r²SCAN run on Ge_Al at the Σ3 (112)[1-10] STGB in CsCl-type RhAl, segregation site: most open Al, boundary area per solute atom = 0.87 nm² (remark: not checked against measurements) finished: E_seg relative to a substitutional site in bulk RhAl (negative if bound) = -0.44 eV